Simulation summary

the silyl-transfer reaction Rh(CH2CHCH2)(CO)2 + SiH4 → Rh(SiH3)(CO)2 + CH3CHCH2 in the gas phase was studied in transition-state theory with Eckart tunneling on ωB97M-V//ωB97X-D3(BJ) (remark: not checked against measurements), where its decadic logarithm of the fraction of reactive collisions in the infinite-pressure limit at 100 °C equals -11.1, its decadic logarithm of the fraction of reactive collisions in the infinite-pressure limit at 200 °C equals -9.6, its decadic logarithm of the fraction of reactive collisions in the infinite-pressure limit at 300 °C equals -8.6 and its decadic logarithm of the fraction of reactive collisions in the infinite-pressure limit at 400 °C equals -7.9.
A free-standing 1.78 nm thick (110) film of Mo (Im-3m) (8 atomic layers, with 7.1 N atoms/nm² adsorbed in an ordered layer on the top face) was studied in RPBE on rescaled r2SCAN geometries, where its N(EF) per atom of the conductor equals 0.674 states/(eV atom).
Within r2SCAN with HSE06 band edges, Ir substituting for Ti (Ir_{Ti}) in anatase titanium dioxide (remark: such peaks were too low in GaN) is found to have a luminescence peak if a centre of charge +2 captures an electron radiatively of 1.29 eV.
the dissociation of gas-phase GeF4(NH3) on electron capture into neutral F and a loose fragment complex of overall formula GeF3(NH3)⁻ was studied in B2GP-PLYP-D3(BJ)//ωB97X-D3(BJ) (remark: not checked against measurements), where its minimum energy thermochemically required for the reaction at 0 K equals 1.93 eV.
the reaction Nb(CH3O)5(g) + 2 SiH2Cl2(g) → NbSi2(s) + 5 HCHO(g) + 5/2 H2(g) + 4 HCl(g) was studied in ωB97M(2) with measured sublimation enthalpies and rev-vdW-DF2's formation energy of the solid (remark: the same calculation in ωB97M-V missed its lab check), where its enthalpy of reaction at 298 K equals 8.91 eV.
Within DFT (r2SCAN), B at an interstitial site (B_{i}) in 4H-silicon carbide (P6_3mc) (4H polytype, charge +2, C3v symmetry, atom: the defect's B, with 3 C and 3 Si as neighbours) is found to have an Einstein frequency along the stiffest axis (all other atoms fixed) of 665 cm⁻¹, a single-atom vibrational frequency along the axis of intermediate stiffness with all other atoms frozen of 661 cm⁻¹ and a lowest principal Einstein frequency of the atom with the rest of the lattice held fixed of 421 cm⁻¹.
Co(tmeda)Cl2 adsorbed on Co/Si-terminated CoSi(100) (tmeda: tetramethylethylenediamine) was studied in RPBE//rev-vdW-DF2 (remark: the same calculation in rev-vdW-DF2 missed its lab check), where its binding energy to the surface (negative if bound) equals -1.14 eV and its ΔE_form, energy zero set by solid Co and CH4, NH3, HCl and H2 gases equals 5.52 eV.
Within DFT (r2SCAN), wurtzite Al0.67Sc0.33N with Hf on 18.8% of the cation sites and compensating vacancies on 6.25% of the cation sites (stress-free, one quasi-random Al20Sc16Hf9N48 cell) is found to have a static dielectric constant perpendicular to c at fixed strain of 10.80 and a static dielectric tensor component ε33 at fixed strain of 27.95.